Simulation summary

r2SCAN run on c-In₂O₃, aluminum-for-indium substitution (Al_{In}), charge 0, S6 symmetry finished: mean separation of the defect's aluminum atom from 6 neighbouring oxygen atoms = 1.983 Å, net μ_spin = 0 μ_B